At the B3LYP-D4/C-PCM with no outer waters level, [Ag(CH₂N₅)₂]− in water (linear, singlet, ligand bound by 2 ring N; ligand, in any protonation state: 5-aminotetrazolate) shows an Ag–N(ring) bond length of 2.084 Å.